Simulation summary

crystal  space group  case  theory  remark  result
Tl3TeBr  C2/m  under biaxial strain of +1.5% in the (100) plane  SevenNet-l3i5 (machine-learned potential)  -  volume 38.7 Å3/atom
KZn2AlS4  I-42m  -  PBEsol  -  VRH shear modulus G 13.25 GPa; VRH Young's modulus 36.47 GPa; highest zone-center phonon frequency of the computed cell 453.4 cm⁻¹; Poisson's ratio (Voigt–Reuss–Hill average) 0.376; polycrystalline longitudinal elastic wave velocity vl 4.648 km s⁻¹; shear sound speed (polycrystalline) 2.070 km s⁻¹
HfV2C2  R-3m  -  HSEsol  -  theoretical VBM–CBM gap 0.00 eV
Sr3TiAl2O9  P-3m1  under biaxial strain of -1% in the (0001) plane  MACE-MPA-0 (machine-learned potential)  -  volume 11.5 Å3/atom
CaZrGeO5  C2/c  -  HSE06  -  volume 13.5 Å3/atom
WSi3C4  Amm2  -  HSE06  -  volume 11.0 Å3/atom
V3CrB8  P6/mmm  -  MACE-MPA-0 (machine-learned potential)  -  formation energy -0.66 eV atom⁻¹
Y2GaSi2  P4/mbm  -  HSE06  doubtful: the k-mesh, or the interpolation on it, may be too coarse  density of electronic states g(E) within roughly 0.2 eV on either side of the Fermi level 0.312 states/eV per atom
SnZrSe4  I-4  -  rev-vdW-DF2  -  incompressibility 18 GPa
TaMo5  Cmmm  under biaxial strain of -1% in the (001) plane  HSE06  -  theoretical VBM–CBM gap 0.00 eV
PtTiNb2S8  P3m1  under biaxial strain of +2.4% in the (0001) plane  r2SCAN+D3(BJ)  -  density of electronic states g(E) within roughly 0.4 eV on either side of the Fermi level 0.422 states/eV per atom; energy difference ΔE with respect to the unstrained lattice 13.29 meV/atom; direction-averaged in-plane stress σip (positive for tension) 4.391 GPa
MnRuNiAl  F-43m  +0.75% uniaxial strain along [001]  r2SCAN  -  crystal density 7.896 g/cm³; mean NN distance 2.546 Å; shortest Mn–neighbor distance in the first coordination shell 2.546 Å; longest Mn–neighbour distance in the first coordination sphere 2.546 Å; avg. transverse strain εT -0.247 %